{"formula": "inverse Heusler Mn₂CoSi", "xc": "DFT (LDA)", "calculated band gap [eV]": 0.00}
{"formula": "ordered TlAlPSb₀.₅As₀.₅", "sg": "Pmm2", "case": "(1,1) superlattice", "xc": "DFT-r2SCAN", "calculated density [g/cm3]": 5.604, "mean nearest-neighbor separation [Å]": 2.538, "unit-cell parameter a [Å]": 4.212, "unit cell dimension b [Å]": 4.231, "lattice parameter c [Å]": 11.99, "average distance from As to its 4 nearest neighbors [Å]": 2.589}
{"formula": "CsAlBiH", "sg": "P3m1", "xc": "DFT-HSE06", "mean atomic volume [A^3/atom]": 30.4}
{"formula": "Ta₂NbW₃", "sg": "R3̄m", "xc": "WC", "remark": "doubtful: it includes the strain energy of another functional's geometry", "ΔH_f [eV per atom]": 0.09}
{"formula": "L10 VIr", "sg": "P4/mmm", "xc": "DFT-HSE06", "N(E) within ~0.4 eV of E_F [states/eV per atom]": 0.755}
{"formula": "Zr₄CoRh", "sg": "P4/mmm", "case": "(1,1) superlattice", "xc": "MACE-MPA-0 (machine-learned potential)", "ΔH_f [eV per atom]": -0.38}
{"formula": "Zr2C", "sg": "P-3m1", "xc": "HSEsol", "N(E) within ~0.4 eV of E_F [states/eV per atom]": 0.522}
{"formula": "Zr6Al2BC", "sg": "Fm-3m", "case": "1 + 1 superlattice", "xc": "PET-OMat-S (machine-learned potential)", "shear modulus (VRH average) [GPa]": 82.24, "Young's modulus (Voigt–Reuss–Hill average) [GPa]": 202.4, "VRH Poisson's ratio": 0.230, "polycrystalline longitudinal elastic wave velocity v_l [km/s]": 6.571, "v_t (polycrystal) [km/s]": 3.889, "Θ_D (elastic) [K]": 480.1}
{"formula": "WAs", "sg": "Pnma", "xc": "DFT-r2SCAN", "unit-cell parameter a [Å]": 6.108, "unit cell dimension b [Å]": 3.396, "lattice parameter c [Å]": 6.295, "calculated density [g/cm3]": 13.16, "mean nearest-neighbor separation [Å]": 2.552, "average distance from W to its 8 nearest neighbors [Å]": 2.661}
{"formula": "MnCo₃Al₂Ga₂", "sg": "P4mm", "case": "(2,2) superlattice", "xc": "DFT-PBEsol", "calculated density [g/cm3]": 7.557, "mean nearest-neighbor separation [Å]": 2.461, "unit-cell parameter a [Å]": 2.805, "lattice parameter c [Å]": 11.88, "average distance from Ga to its 8 nearest neighbors [Å]": 2.479, "average distance from Al to its 8 nearest neighbors [Å]": 2.477}
{"formula": "InGa3P2As2", "sg": "P-4m2", "xc": "DFT-r2SCAN", "mean atomic volume [A^3/atom]": 22.8}
{"formula": "Co₂GaGe", "sg": "Fm3̄m", "xc": "PET-OMat-S (machine-learned potential)", "polycrystalline longitudinal elastic wave velocity v_l [km/s]": 4.974, "v_t (polycrystal) [km/s]": 2.307, "Θ_D (elastic) [K]": 335.9}
{"formula": "TiIrRhZn", "sg": "F4̄3m", "xc": "PBEsol+DMFT", "calculated band gap [eV]": 0.00}
{"formula": "Fe4Ti2SiGe", "sg": "P4/nmm", "case": "2 + 2 superlattice", "xc": "DFT-HSE06", "calculated band gap [eV]": 1.91}
{"formula": "BaHgGe", "sg": "P6₃/mmc", "xc": "DFT (LDA)", "remark": "doubtful: it includes the strain energy of another functional's geometry", "ΔH_f [eV per atom]": -0.69}
{"formula": "CaLaTeSe", "sg": "P4mm", "case": "(4,4) superlattice", "xc": "DFT-PBEsol", "mean atomic volume [A^3/atom]": 29.3}
{"formula": "Ta₂Nb₂C₃", "sg": "R3̄m", "case": "(2,2) superlattice", "xc": "TASK", "calculated band gap [eV]": 0.00}
{"formula": "lutetium oxide bromide", "case": "freestanding sheet, bilayer, parallel stacking, Br over Lu", "xc": "rVV10", "conduction band minimum below the vacuum level [eV]": 3.51}
{"formula": "sodium metagermanate", "sg": "Cmc2₁", "xc": "DFT-r2SCAN", "calculated band gap [eV]": 3.75}
{"formula": "Mg2Zn2Cd2S4TeSe", "sg": "Cm", "case": "1 + 1 superlattice", "xc": "DFT-HSE06", "calculated band gap [eV]": 1.79}
{"formula": "CsTlPdSe₂", "sg": "Imm2", "xc": "r2SCAN-L", "calculated band gap [eV]": 0.78}
{"formula": "B1 calcia", "xc": "DFT-r2SCAN", "electron effective mass m* [m0]": 0.57, "experiment": "CaO (phase not stated): electron mass = 0.68 m_e (700 to 800 K, polaron, Hall mobility)"}
{"formula": "ordered Zn₀.₅Cd₀.₅S₀.₅Se₀.₂₅Te₀.₂₅", "sg": "P4̄", "case": "(2,2) superlattice", "xc": "DFT-PBEsol", "electron effective mass m* [m0]": 0.10}
{"formula": "Cs₂BiSbS₄", "sg": "P3m1", "case": "(3,3) superlattice", "xc": "DFT-HSE06", "ΔH_f [eV per atom]": -0.71}